Calculated properties

At the DD-PBE0 on HSE06 geometries level, Au_Si in diamond cubic silicon (space group Fd-3m, No. 227) (charge q = +1, electron spin 1, symmetry ≈ Cs) (remark: the ground state is unsure) shows a total spin population on the Au atoms of 0.31 electrons and a total spin population on the Si atoms of 1.69 electrons. According to HSE06, the Li_Ga–N_O pair in β-gallium oxide (most stable geometry for each charge state) (remark: the supercell may bias an open shell's anisotropy; not checked against measurements) has a lowest principal elastic dipole moment at charge +2 and E_F = E_v (positive sign: defect expands the lattice) of -1.6 eV, an intermediate principal value of the elastic dipole tensor (positive = expansive) for charge state +2, Fermi level at the VBM of 2.8 eV and a largest principal value of the elastic dipole tensor in charge state +2 with the Fermi level at the VBM (positive for lattice expansion) of 12.1 eV.